Mn2CrSbO6 (space group #146) (temperature: 300, mass of: Mn, mass: 220.0) was studied in Boltzmann equation in the hybrid HSE06, with Mn's mass set to 220 (remark: without scattering by spins), where its average lattice thermal conductivity at 300 K from the Boltzmann transport equation (HSE06, mass of one element changed) equals 6.82 W/mK, its lattice thermal conductivity along the most conductive direction at 300 K from the Boltzmann transport equation (HSE06, atomic mass of one element changed) equals 7.34 W/mK, its smallest eigenvalue of κ_lat (HSE06, phonon BTE, T = 300 K, one element's mass altered) equals 5.78 W/mK, its phonon thermal conductivity anisotropy (highest/lowest direction) at 300 K from the Boltzmann equation in HSE06, with mass substitution on one element equals 1.27, its average isotopically pure lattice thermal conductivity at 300 K (BTE, HSE06, atomic mass of one element changed) equals 6.83 W/mK and its HSE06 phonon BTE thermal conductivity in the a direction at 300 K with a modified mass for one atomic species equals 7.34 W/mK.

BaSrFe4O8 (space group P-31m) (temperature: 300, mass of: Ba, mass: 24.0) was studied in Boltzmann equation in the hybrid HSE06, with Ba's mass set to 24 (remark: without scattering by spins), where its average lattice thermal conductivity at 300 K from the Boltzmann transport equation (HSE06, mass of one element changed) equals 1.74 W/mK, its lattice thermal conductivity along the most conductive direction at 300 K from the Boltzmann transport equation (HSE06, atomic mass of one element changed) equals 1.78 W/mK, its smallest eigenvalue of κ_lat (HSE06, phonon BTE, T = 300 K, one element's mass altered) equals 1.68 W/mK, its phonon thermal conductivity anisotropy (highest/lowest direction) at 300 K from the Boltzmann equation in HSE06, with mass substitution on one element equals 1.06, its average isotopically pure lattice thermal conductivity at 300 K (BTE, HSE06, atomic mass of one element changed) equals 1.75 W/mK and its HSE06 phonon BTE thermal conductivity in the a direction at 300 K with a modified mass for one atomic species equals 1.78 W/mK.

Sr2Zr7O16 (space group #148) (temperature: 300, grain: 20, mass of: Sr, mass: 20.5) was studied in Boltzmann equation in the hybrid HSE06, with Sr's mass set to 20.5, where its average lattice thermal conductivity at 300 K from the Boltzmann transport equation (HSE06, mass of one element changed) equals 5.68 W/mK, its lattice thermal conductivity along the most conductive direction at 300 K from the Boltzmann transport equation (HSE06, atomic mass of one element changed) equals 5.99 W/mK, its smallest eigenvalue of κ_lat (HSE06, phonon BTE, T = 300 K, one element's mass altered) equals 5.53 W/mK, its phonon thermal conductivity anisotropy (highest/lowest direction) at 300 K from the Boltzmann equation in HSE06, with mass substitution on one element equals 1.08, its average isotopically pure lattice thermal conductivity at 300 K (BTE, HSE06, atomic mass of one element changed) equals 5.71 W/mK and its phonon ⟨Γ/ω⟩ at 300 K (HSE06, BTE, modified mass for one element) equals 2.22 %.

NiPdF6 (space group #148) (temperature: 300, grain: 20, mass of: F, mass: 76.0) was studied in Boltzmann equation in the hybrid HSE06, with F's mass set to 76 (remark: without scattering by spins), where its average lattice thermal conductivity at 300 K from the Boltzmann transport equation (HSE06, mass of one element changed) equals 4.82 W/mK, its lattice thermal conductivity along the most conductive direction at 300 K from the Boltzmann transport equation (HSE06, atomic mass of one element changed) equals 6.00 W/mK, its smallest eigenvalue of κ_lat (HSE06, phonon BTE, T = 300 K, one element's mass altered) equals 4.23 W/mK, its phonon thermal conductivity anisotropy (highest/lowest direction) at 300 K from the Boltzmann equation in HSE06, with mass substitution on one element equals 1.42, its average isotopically pure lattice thermal conductivity at 300 K (BTE, HSE06, atomic mass of one element changed) equals 4.84 W/mK and its HSE06 phonon BTE thermal conductivity in the a direction at 300 K with a modified mass for one atomic species equals 4.23 W/mK.

BaGa2SiSe6 (space group #1) (temperature: 300, mass of: Ba, mass: 24.0) was studied in Boltzmann equation in the hybrid HSE06, with Ba's mass set to 24, where its average lattice thermal conductivity at 300 K from the Boltzmann transport equation (HSE06, mass of one element changed) equals 0.89 W/mK, its lattice thermal conductivity along the most conductive direction at 300 K from the Boltzmann transport equation (HSE06, atomic mass of one element changed) equals 0.93 W/mK, its smallest eigenvalue of κ_lat (HSE06, phonon BTE, T = 300 K, one element's mass altered) equals 0.81 W/mK, its phonon thermal conductivity anisotropy (highest/lowest direction) at 300 K from the Boltzmann equation in HSE06, with mass substitution on one element equals 1.15, its average isotopically pure lattice thermal conductivity at 300 K (BTE, HSE06, atomic mass of one element changed) equals 0.91 W/mK and its phonon ⟨Γ/ω⟩ at 300 K (HSE06, BTE, modified mass for one element) equals 3.00 %.

Sc2SiTe (space group #141) (temperature: 300, mass of: Te, mass: 28.1) was studied in Boltzmann equation in the hybrid HSE06, with Te's mass set to 28.1 (remark: without scattering by electrons; metallic, and in good metals electrons carry most of the heat; the lattice part leaves out scattering by electrons, so may be too high), where its average lattice thermal conductivity at 300 K from the Boltzmann transport equation (HSE06, mass of one element changed) equals 15.34 W/mK, its lattice thermal conductivity along the most conductive direction at 300 K from the Boltzmann transport equation (HSE06, atomic mass of one element changed) equals 16.97 W/mK, its smallest eigenvalue of κ_lat (HSE06, phonon BTE, T = 300 K, one element's mass altered) equals 12.08 W/mK, its phonon thermal conductivity anisotropy (highest/lowest direction) at 300 K from the Boltzmann equation in HSE06, with mass substitution on one element equals 1.40, its average isotopically pure lattice thermal conductivity at 300 K (BTE, HSE06, atomic mass of one element changed) equals 15.49 W/mK and its HSE06 phonon BTE thermal conductivity in the a direction at 300 K with a modified mass for one atomic species equals 16.97 W/mK.

La2SnO5 (space group #62) (temperature: 300, mass of: Sn, mass: 47.9) was studied in Boltzmann equation in the hybrid HSE06, with Sn's mass set to 47.9, where its average lattice thermal conductivity at 300 K from the Boltzmann transport equation (HSE06, mass of one element changed) equals 4.81 W/mK, its lattice thermal conductivity along the most conductive direction at 300 K from the Boltzmann transport equation (HSE06, atomic mass of one element changed) equals 7.32 W/mK, its smallest eigenvalue of κ_lat (HSE06, phonon BTE, T = 300 K, one element's mass altered) equals 3.53 W/mK, its phonon thermal conductivity anisotropy (highest/lowest direction) at 300 K from the Boltzmann equation in HSE06, with mass substitution on one element equals 2.07, its average isotopically pure lattice thermal conductivity at 300 K (BTE, HSE06, atomic mass of one element changed) equals 4.82 W/mK and its phonon ⟨Γ/ω⟩ at 300 K (HSE06, BTE, modified mass for one element) equals 2.49 %.

pyrochlore Cd2Ta2O7 (temperature: 300, mass of: Cd, mass: 40.1) was studied in Boltzmann equation in the hybrid HSE06, with Cd's mass set to 40.1, where its average lattice thermal conductivity at 300 K from the Boltzmann transport equation (HSE06, mass of one element changed) equals 2.16 W/mK, its lattice thermal conductivity along the most conductive direction at 300 K from the Boltzmann transport equation (HSE06, atomic mass of one element changed) equals 2.16 W/mK, its smallest eigenvalue of κ_lat (HSE06, phonon BTE, T = 300 K, one element's mass altered) equals 2.16 W/mK, its phonon thermal conductivity anisotropy (highest/lowest direction) at 300 K from the Boltzmann equation in HSE06, with mass substitution on one element equals 1.00, its average isotopically pure lattice thermal conductivity at 300 K (BTE, HSE06, atomic mass of one element changed) equals 2.16 W/mK and its phonon ⟨Γ/ω⟩ at 300 K (HSE06, BTE, modified mass for one element) equals 6.64 %.

BeCdGe2P4 (space group #82) (temperature: 300, mass of: Be, mass: 112.4) was studied in Boltzmann equation in the hybrid HSE06, with Be's mass set to 112.4, where its average lattice thermal conductivity at 300 K from the Boltzmann transport equation (HSE06, mass of one element changed) equals 20.89 W/mK, its lattice thermal conductivity along the most conductive direction at 300 K from the Boltzmann transport equation (HSE06, atomic mass of one element changed) equals 21.35 W/mK, its smallest eigenvalue of κ_lat (HSE06, phonon BTE, T = 300 K, one element's mass altered) equals 19.97 W/mK, its phonon thermal conductivity anisotropy (highest/lowest direction) at 300 K from the Boltzmann equation in HSE06, with mass substitution on one element equals 1.07, its average isotopically pure lattice thermal conductivity at 300 K (BTE, HSE06, atomic mass of one element changed) equals 21.87 W/mK and its phonon ⟨Γ/ω⟩ at 300 K (HSE06, BTE, modified mass for one element) equals 0.47 %.

scheelite-type CaMoO4 (temperature: 300, mass of: Ca, mass: 87.6) was studied in Boltzmann equation in the hybrid HSE06, with Ca's mass set to 87.6, where its average lattice thermal conductivity at 300 K from the Boltzmann transport equation (HSE06, mass of one element changed) equals 2.86 W/mK, its lattice thermal conductivity along the most conductive direction at 300 K from the Boltzmann transport equation (HSE06, atomic mass of one element changed) equals 2.96 W/mK, its smallest eigenvalue of κ_lat (HSE06, phonon BTE, T = 300 K, one element's mass altered) equals 2.64 W/mK, its phonon thermal conductivity anisotropy (highest/lowest direction) at 300 K from the Boltzmann equation in HSE06, with mass substitution on one element equals 1.12, its average isotopically pure lattice thermal conductivity at 300 K (BTE, HSE06, atomic mass of one element changed) equals 2.89 W/mK and its phonon ⟨Γ/ω⟩ at 300 K (HSE06, BTE, modified mass for one element) equals 2.64 %.

Al2Si2O7 (space group #15) (temperature: 300, grain: 20, mass of: Al, mass: 69.7) was studied in Boltzmann equation in the hybrid HSE06, with Al's mass set to 69.7, where its average lattice thermal conductivity at 300 K from the Boltzmann transport equation (HSE06, mass of one element changed) equals 19.95 W/mK, its average isotopically pure lattice thermal conductivity at 300 K (BTE, HSE06, atomic mass of one element changed) equals 19.98 W/mK, its phonon ⟨Γ/ω⟩ at 300 K (HSE06, BTE, modified mass for one element) equals 0.88 %, its coherence fraction κC/κL at 300 K (HSE06 phonon BTE, one element's mass changed) equals 1.96 %, its relative contribution of four-phonon processes to the scattering of heat-carrying modes at 300 K, from the HSE06 Boltzmann transport equation with the atomic mass of one element modified equals 6.8 % and its phonon mean free path at 50% cumulative lattice thermal conductivity at 300 K (BTE, HSE06, one element's mass changed) equals 157.0 nm.

Within Boltzmann equation in the hybrid HSE06, with N's mass set to 56, Hf2InN (space group #194) (temperature: 300, mass of: N, mass: 56.0) (remark: without scattering by electrons; metallic, and in good metals electrons carry most of the heat; the lattice part leaves out scattering by electrons, so may be too high) is found to have an average lattice thermal conductivity at 300 K from the Boltzmann transport equation (HSE06, mass of one element changed) of 15.38 W/mK, a lattice thermal conductivity along the most conductive direction at 300 K from the Boltzmann transport equation (HSE06, atomic mass of one element changed) of 18.51 W/mK, a smallest eigenvalue of κ_lat (HSE06, phonon BTE, T = 300 K, one element's mass altered) of 9.12 W/mK, a phonon thermal conductivity anisotropy (highest/lowest direction) at 300 K from the Boltzmann equation in HSE06, with mass substitution on one element of 2.03, an average isotopically pure lattice thermal conductivity at 300 K (BTE, HSE06, atomic mass of one element changed) of 15.59 W/mK and a HSE06 phonon BTE thermal conductivity in the a direction at 300 K with a modified mass for one atomic species of 18.51 W/mK.

Within Boltzmann equation in the hybrid HSE06, with Tl's mass set to 27, TlSc3N2 (space group #194) (temperature: 300, mass of: Tl, mass: 27.0) (remark: without scattering by electrons; metallic, and in good metals electrons carry most of the heat; the lattice part leaves out scattering by electrons, so may be too high) is found to have an average lattice thermal conductivity at 300 K from the Boltzmann transport equation (HSE06, mass of one element changed) of 21.89 W/mK, a lattice thermal conductivity along the most conductive direction at 300 K from the Boltzmann transport equation (HSE06, atomic mass of one element changed) of 27.78 W/mK, a smallest eigenvalue of κ_lat (HSE06, phonon BTE, T = 300 K, one element's mass altered) of 10.11 W/mK, a phonon thermal conductivity anisotropy (highest/lowest direction) at 300 K from the Boltzmann equation in HSE06, with mass substitution on one element of 2.75, an average isotopically pure lattice thermal conductivity at 300 K (BTE, HSE06, atomic mass of one element changed) of 21.94 W/mK and a HSE06 phonon BTE thermal conductivity in the a direction at 300 K with a modified mass for one atomic species of 27.78 W/mK.

Within Boltzmann equation in the hybrid HSE06, with Te's mass set to 32, LaTeCl (space group #129) (temperature: 300, grain: 20, mass of: Te, mass: 32.0) is found to have an average lattice thermal conductivity at 300 K from the Boltzmann transport equation (HSE06, mass of one element changed) of 3.20 W/mK, a lattice thermal conductivity along the most conductive direction at 300 K from the Boltzmann transport equation (HSE06, atomic mass of one element changed) of 3.45 W/mK, a smallest eigenvalue of κ_lat (HSE06, phonon BTE, T = 300 K, one element's mass altered) of 2.70 W/mK, a phonon thermal conductivity anisotropy (highest/lowest direction) at 300 K from the Boltzmann equation in HSE06, with mass substitution on one element of 1.27, an average isotopically pure lattice thermal conductivity at 300 K (BTE, HSE06, atomic mass of one element changed) of 3.23 W/mK and a phonon ⟨Γ/ω⟩ at 300 K (HSE06, BTE, modified mass for one element) of 2.32 %.

Within Boltzmann equation in the hybrid HSE06, with O's mass set to 32, VO (space group Pmmn) (temperature: 300, mass of: O, mass: 32.0) (remark: without scattering by spins) is found to have an average lattice thermal conductivity at 300 K from the Boltzmann transport equation (HSE06, mass of one element changed) of 63.43 W/mK, a lattice thermal conductivity along the most conductive direction at 300 K from the Boltzmann transport equation (HSE06, atomic mass of one element changed) of 76.72 W/mK, a smallest eigenvalue of κ_lat (HSE06, phonon BTE, T = 300 K, one element's mass altered) of 52.41 W/mK, a phonon thermal conductivity anisotropy (highest/lowest direction) at 300 K from the Boltzmann equation in HSE06, with mass substitution on one element of 1.46, an average isotopically pure lattice thermal conductivity at 300 K (BTE, HSE06, atomic mass of one element changed) of 63.60 W/mK and a HSE06 phonon BTE thermal conductivity in the a direction at 300 K with a modified mass for one atomic species of 76.72 W/mK.

Within Boltzmann equation in the hybrid HSE06, with Y's mass set to 276, cubic pyrochlore Y2Ge2O7 (temperature: 300, grain: 20, mass of: Y, mass: 276.0) is found to have an average lattice thermal conductivity at 300 K from the Boltzmann transport equation (HSE06, mass of one element changed) of 5.17 W/mK, a lattice thermal conductivity along the most conductive direction at 300 K from the Boltzmann transport equation (HSE06, atomic mass of one element changed) of 5.17 W/mK, a smallest eigenvalue of κ_lat (HSE06, phonon BTE, T = 300 K, one element's mass altered) of 5.17 W/mK, a phonon thermal conductivity anisotropy (highest/lowest direction) at 300 K from the Boltzmann equation in HSE06, with mass substitution on one element of 1.00, an average isotopically pure lattice thermal conductivity at 300 K (BTE, HSE06, atomic mass of one element changed) of 5.22 W/mK and a phonon ⟨Γ/ω⟩ at 300 K (HSE06, BTE, modified mass for one element) of 2.08 %.

AgZn2GaSe4 (space group I-42m) (temperature: 300, mass of: Ag, mass: 65.4) was studied in Boltzmann equation in the hybrid HSE06, with Ag's mass set to 65.4, where its average lattice thermal conductivity at 300 K from the Boltzmann transport equation (HSE06, mass of one element changed) equals 4.70 W/mK, its lattice thermal conductivity along the most conductive direction at 300 K from the Boltzmann transport equation (HSE06, atomic mass of one element changed) equals 4.72 W/mK, its smallest eigenvalue of κ_lat (HSE06, phonon BTE, T = 300 K, one element's mass altered) equals 4.68 W/mK, its phonon thermal conductivity anisotropy (highest/lowest direction) at 300 K from the Boltzmann equation in HSE06, with mass substitution on one element equals 1.01, its average isotopically pure lattice thermal conductivity at 300 K (BTE, HSE06, atomic mass of one element changed) equals 4.76 W/mK and its phonon ⟨Γ/ω⟩ at 300 K (HSE06, BTE, modified mass for one element) equals 1.66 %.

Within Boltzmann equation in the hybrid HSE06, with Cu's mass set to 24, Cu2NiSiO5 (space group #12) (temperature: 300, grain: 20, mass of: Cu, mass: 24.0) (remark: without scattering by spins) is found to have an average lattice thermal conductivity at 300 K from the Boltzmann transport equation (HSE06, mass of one element changed) of 6.19 W/mK, a lattice thermal conductivity along the most conductive direction at 300 K from the Boltzmann transport equation (HSE06, atomic mass of one element changed) of 9.02 W/mK, a smallest eigenvalue of κ_lat (HSE06, phonon BTE, T = 300 K, one element's mass altered) of 3.88 W/mK, a phonon thermal conductivity anisotropy (highest/lowest direction) at 300 K from the Boltzmann equation in HSE06, with mass substitution on one element of 2.33, an average isotopically pure lattice thermal conductivity at 300 K (BTE, HSE06, atomic mass of one element changed) of 6.21 W/mK and a HSE06 phonon BTE thermal conductivity in the a direction at 300 K with a modified mass for one atomic species of 6.78 W/mK.

Within Boltzmann equation in the hybrid HSE06, with Mg's mass set to 65.4, ilmenite-type MgGeO3 (temperature: 300, grain: 20, mass of: Mg, mass: 65.4) is found to have an average lattice thermal conductivity at 300 K from the Boltzmann transport equation (HSE06, mass of one element changed) of 14.14 W/mK, a lattice thermal conductivity along the most conductive direction at 300 K from the Boltzmann transport equation (HSE06, atomic mass of one element changed) of 14.88 W/mK, a smallest eigenvalue of κ_lat (HSE06, phonon BTE, T = 300 K, one element's mass altered) of 12.65 W/mK, a phonon thermal conductivity anisotropy (highest/lowest direction) at 300 K from the Boltzmann equation in HSE06, with mass substitution on one element of 1.18, an average isotopically pure lattice thermal conductivity at 300 K (BTE, HSE06, atomic mass of one element changed) of 14.56 W/mK and a phonon ⟨Γ/ω⟩ at 300 K (HSE06, BTE, modified mass for one element) of 1.39 %.

Within Boltzmann equation in the hybrid HSE06, with O's mass set to 26, AuInO2 (space group P63/mmc) (temperature: 300, mass of: O, mass: 26.0) is found to have an average lattice thermal conductivity at 300 K from the Boltzmann transport equation (HSE06, mass of one element changed) of 22.28 W/mK, a lattice thermal conductivity along the most conductive direction at 300 K from the Boltzmann transport equation (HSE06, atomic mass of one element changed) of 33.37 W/mK, a smallest eigenvalue of κ_lat (HSE06, phonon BTE, T = 300 K, one element's mass altered) of 16.74 W/mK, a phonon thermal conductivity anisotropy (highest/lowest direction) at 300 K from the Boltzmann equation in HSE06, with mass substitution on one element of 1.99, an average isotopically pure lattice thermal conductivity at 300 K (BTE, HSE06, atomic mass of one element changed) of 22.31 W/mK and a phonon ⟨Γ/ω⟩ at 300 K (HSE06, BTE, modified mass for one element) of 1.12 %.

Within Boltzmann equation in the hybrid HSE06, with Pb's mass set to 40, PbVO3 (space group P4mm) (temperature: 300, grain: 50, mass of: Pb, mass: 40.0) (remark: without scattering by spins) is found to have an average lattice thermal conductivity at 300 K from the Boltzmann transport equation (HSE06, mass of one element changed) of 13.32 W/mK, a lattice thermal conductivity along the most conductive direction at 300 K from the Boltzmann transport equation (HSE06, atomic mass of one element changed) of 16.59 W/mK, a smallest eigenvalue of κ_lat (HSE06, phonon BTE, T = 300 K, one element's mass altered) of 6.79 W/mK, a phonon thermal conductivity anisotropy (highest/lowest direction) at 300 K from the Boltzmann equation in HSE06, with mass substitution on one element of 2.44, an average isotopically pure lattice thermal conductivity at 300 K (BTE, HSE06, atomic mass of one element changed) of 13.34 W/mK and a HSE06 phonon BTE thermal conductivity in the a direction at 300 K with a modified mass for one atomic species of 16.59 W/mK.

chalcopyrite MgSiAs2 (space group I-42d) (temperature: 300, mass of: As, mass: 31.0) was studied in Boltzmann equation in the hybrid HSE06, with As's mass set to 31, where its average lattice thermal conductivity at 300 K from the Boltzmann transport equation (HSE06, mass of one element changed) equals 21.35 W/mK, its lattice thermal conductivity along the most conductive direction at 300 K from the Boltzmann transport equation (HSE06, atomic mass of one element changed) equals 21.40 W/mK, its smallest eigenvalue of κ_lat (HSE06, phonon BTE, T = 300 K, one element's mass altered) equals 21.25 W/mK, its phonon thermal conductivity anisotropy (highest/lowest direction) at 300 K from the Boltzmann equation in HSE06, with mass substitution on one element equals 1.01, its average isotopically pure lattice thermal conductivity at 300 K (BTE, HSE06, atomic mass of one element changed) equals 21.79 W/mK and its phonon ⟨Γ/ω⟩ at 300 K (HSE06, BTE, modified mass for one element) equals 0.67 %.

Within Boltzmann equation in the hybrid HSE06, with Zn's mass set to 24.3, ordered Mg0.5Zn0.5S (space group #33) (temperature: 300, grain: 20, mass of: Zn, mass: 24.3) is found to have an average lattice thermal conductivity at 300 K from the Boltzmann transport equation (HSE06, mass of one element changed) of 26.68 W/mK, a lattice thermal conductivity along the most conductive direction at 300 K from the Boltzmann transport equation (HSE06, atomic mass of one element changed) of 27.21 W/mK, a smallest eigenvalue of κ_lat (HSE06, phonon BTE, T = 300 K, one element's mass altered) of 25.90 W/mK, a phonon thermal conductivity anisotropy (highest/lowest direction) at 300 K from the Boltzmann equation in HSE06, with mass substitution on one element of 1.05, an average isotopically pure lattice thermal conductivity at 300 K (BTE, HSE06, atomic mass of one element changed) of 27.97 W/mK and a phonon ⟨Γ/ω⟩ at 300 K (HSE06, BTE, modified mass for one element) of 0.69 %.

Within Boltzmann equation in the hybrid HSE06, with Sc's mass set to 69.7, ScGaO3 (space group #12) (temperature: 300, mass of: Sc, mass: 69.7) is found to have an average lattice thermal conductivity at 300 K from the Boltzmann transport equation (HSE06, mass of one element changed) of 21.75 W/mK, a lattice thermal conductivity along the most conductive direction at 300 K from the Boltzmann transport equation (HSE06, atomic mass of one element changed) of 31.75 W/mK, a smallest eigenvalue of κ_lat (HSE06, phonon BTE, T = 300 K, one element's mass altered) of 15.18 W/mK, a phonon thermal conductivity anisotropy (highest/lowest direction) at 300 K from the Boltzmann equation in HSE06, with mass substitution on one element of 2.09, an average isotopically pure lattice thermal conductivity at 300 K (BTE, HSE06, atomic mass of one element changed) of 21.90 W/mK and a phonon ⟨Γ/ω⟩ at 300 K (HSE06, BTE, modified mass for one element) of 1.08 %.

Within Boltzmann equation in the hybrid HSE06, with Cs's mass set to 39.1, CsPt2Se3 (space group #166) (temperature: 300, mass of: Cs, mass: 39.1) is found to have an average lattice thermal conductivity at 300 K from the Boltzmann transport equation (HSE06, mass of one element changed) of 2.70 W/mK, a lattice thermal conductivity along the most conductive direction at 300 K from the Boltzmann transport equation (HSE06, atomic mass of one element changed) of 3.81 W/mK, a smallest eigenvalue of κ_lat (HSE06, phonon BTE, T = 300 K, one element's mass altered) of 0.48 W/mK, a phonon thermal conductivity anisotropy (highest/lowest direction) at 300 K from the Boltzmann equation in HSE06, with mass substitution on one element of 7.95, an average isotopically pure lattice thermal conductivity at 300 K (BTE, HSE06, atomic mass of one element changed) of 2.78 W/mK and a phonon ⟨Γ/ω⟩ at 300 K (HSE06, BTE, modified mass for one element) of 1.14 %.

MgVO3 (space group #63) (temperature: 300, grain: 50, mass of: Mg, mass: 114.8) was studied in Boltzmann equation in the hybrid HSE06, with Mg's mass set to 114.8 (remark: without scattering by spins), where its average lattice thermal conductivity at 300 K from the Boltzmann transport equation (HSE06, mass of one element changed) equals 11.96 W/mK, its lattice thermal conductivity along the most conductive direction at 300 K from the Boltzmann transport equation (HSE06, atomic mass of one element changed) equals 14.13 W/mK, its smallest eigenvalue of κ_lat (HSE06, phonon BTE, T = 300 K, one element's mass altered) equals 9.31 W/mK, its phonon thermal conductivity anisotropy (highest/lowest direction) at 300 K from the Boltzmann equation in HSE06, with mass substitution on one element equals 1.52, its average isotopically pure lattice thermal conductivity at 300 K (BTE, HSE06, atomic mass of one element changed) equals 12.19 W/mK and its HSE06 phonon BTE thermal conductivity in the a direction at 300 K with a modified mass for one atomic species equals 12.45 W/mK.

NiRhTeO6 (space group P42nm) (temperature: 300, mass of: Rh, mass: 45.0) was studied in Boltzmann equation in the hybrid HSE06, with Rh's mass set to 45 (remark: without scattering by spins), where its average lattice thermal conductivity at 300 K from the Boltzmann transport equation (HSE06, mass of one element changed) equals 28.30 W/mK, its lattice thermal conductivity along the most conductive direction at 300 K from the Boltzmann transport equation (HSE06, atomic mass of one element changed) equals 32.39 W/mK, its smallest eigenvalue of κ_lat (HSE06, phonon BTE, T = 300 K, one element's mass altered) equals 26.26 W/mK, its phonon thermal conductivity anisotropy (highest/lowest direction) at 300 K from the Boltzmann equation in HSE06, with mass substitution on one element equals 1.23, its average isotopically pure lattice thermal conductivity at 300 K (BTE, HSE06, atomic mass of one element changed) equals 29.17 W/mK and its HSE06 phonon BTE thermal conductivity in the a direction at 300 K with a modified mass for one atomic species equals 26.26 W/mK.

chalcopyrite ZnSnP2 (space group I-42d) (temperature: 300, mass of: P, mass: 12.0) was studied in Boltzmann equation in the hybrid HSE06, with P's mass set to 12, where its average lattice thermal conductivity at 300 K from the Boltzmann transport equation (HSE06, mass of one element changed) equals 43.57 W/mK, its lattice thermal conductivity along the most conductive direction at 300 K from the Boltzmann transport equation (HSE06, atomic mass of one element changed) equals 46.12 W/mK, its smallest eigenvalue of κ_lat (HSE06, phonon BTE, T = 300 K, one element's mass altered) equals 42.29 W/mK, its phonon thermal conductivity anisotropy (highest/lowest direction) at 300 K from the Boltzmann equation in HSE06, with mass substitution on one element equals 1.09, its average isotopically pure lattice thermal conductivity at 300 K (BTE, HSE06, atomic mass of one element changed) equals 50.10 W/mK and its phonon ⟨Γ/ω⟩ at 300 K (HSE06, BTE, modified mass for one element) equals 0.30 %.

Cs2ZnSnTe4 (space group I-42m) (temperature: 300, grain: 20, mass of: Cs, mass: 300.0) was studied in Boltzmann equation in the hybrid HSE06, with Cs's mass set to 300, where its average lattice thermal conductivity at 300 K from the Boltzmann transport equation (HSE06, mass of one element changed) equals 0.66 W/mK, its lattice thermal conductivity along the most conductive direction at 300 K from the Boltzmann transport equation (HSE06, atomic mass of one element changed) equals 1.33 W/mK, its smallest eigenvalue of κ_lat (HSE06, phonon BTE, T = 300 K, one element's mass altered) equals 0.32 W/mK, its phonon thermal conductivity anisotropy (highest/lowest direction) at 300 K from the Boltzmann equation in HSE06, with mass substitution on one element equals 4.11, its average isotopically pure lattice thermal conductivity at 300 K (BTE, HSE06, atomic mass of one element changed) equals 0.67 W/mK and its phonon ⟨Γ/ω⟩ at 300 K (HSE06, BTE, modified mass for one element) equals 4.23 %.

Within Boltzmann equation in the hybrid HSE06, with In's mass set to 69.7, ordered In0.5Al0.5Sb (space group #115) (temperature: 300, mass of: In, mass: 69.7) is found to have an average lattice thermal conductivity at 300 K from the Boltzmann transport equation (HSE06, mass of one element changed) of 27.78 W/mK, a lattice thermal conductivity along the most conductive direction at 300 K from the Boltzmann transport equation (HSE06, atomic mass of one element changed) of 29.43 W/mK, a smallest eigenvalue of κ_lat (HSE06, phonon BTE, T = 300 K, one element's mass altered) of 24.48 W/mK, a phonon thermal conductivity anisotropy (highest/lowest direction) at 300 K from the Boltzmann equation in HSE06, with mass substitution on one element of 1.20, an average isotopically pure lattice thermal conductivity at 300 K (BTE, HSE06, atomic mass of one element changed) of 28.15 W/mK and a phonon ⟨Γ/ω⟩ at 300 K (HSE06, BTE, modified mass for one element) of 0.45 %.

CaSc2Te4 (space group #10) (temperature: 300, mass of: Ca, mass: 207.0) was studied in Boltzmann equation in the hybrid HSE06, with Ca's mass set to 207, where its average lattice thermal conductivity at 300 K from the Boltzmann transport equation (HSE06, mass of one element changed) equals 2.22 W/mK, its lattice thermal conductivity along the most conductive direction at 300 K from the Boltzmann transport equation (HSE06, atomic mass of one element changed) equals 2.81 W/mK, its smallest eigenvalue of κ_lat (HSE06, phonon BTE, T = 300 K, one element's mass altered) equals 1.38 W/mK, its phonon thermal conductivity anisotropy (highest/lowest direction) at 300 K from the Boltzmann equation in HSE06, with mass substitution on one element equals 2.04, its average isotopically pure lattice thermal conductivity at 300 K (BTE, HSE06, atomic mass of one element changed) equals 2.25 W/mK and its phonon ⟨Γ/ω⟩ at 300 K (HSE06, BTE, modified mass for one element) equals 1.94 %.

Within Boltzmann equation in the hybrid HSE06, with La's mass set to 45, La2Sn2O7 (space group Fd-3m) (temperature: 300, grain: 20, mass of: La, mass: 45.0) is found to have an average lattice thermal conductivity at 300 K from the Boltzmann transport equation (HSE06, mass of one element changed) of 7.26 W/mK, a lattice thermal conductivity along the most conductive direction at 300 K from the Boltzmann transport equation (HSE06, atomic mass of one element changed) of 7.26 W/mK, a smallest eigenvalue of κ_lat (HSE06, phonon BTE, T = 300 K, one element's mass altered) of 7.26 W/mK, a phonon thermal conductivity anisotropy (highest/lowest direction) at 300 K from the Boltzmann equation in HSE06, with mass substitution on one element of 1.00, an average isotopically pure lattice thermal conductivity at 300 K (BTE, HSE06, atomic mass of one element changed) of 7.31 W/mK and a phonon ⟨Γ/ω⟩ at 300 K (HSE06, BTE, modified mass for one element) of 2.05 %.